At the first-order quasi-harmonic phonons in HSE06 (with r2SCAN's k-mesh correction) level, α-AgGaO<sub>2</sub> (R-3m) shows a minimum principal thermal expansivity at 300 K calculated with HSE06 of 4.4 ×10⁻⁶ K⁻¹ and a magnitude of the HSE06 coefficient of thermal expansion along the axis of greatest expansion or contraction at 300 K of 10.2 ×10⁻⁶ K⁻¹.